First-principles data

Na22Ge8Se7 [P-3, no. 147] by hybrid DFT (HSE06) -> calculated minimum vertical gap between the valence and conduction bands 1.82 eV, calculated electronic band gap E_g with SOC included 1.81 eV
PaPdGa4Ge [P4/mmm, no. 123] by DFT (r2SCAN) -> heat of formation -0.46 eV atom⁻¹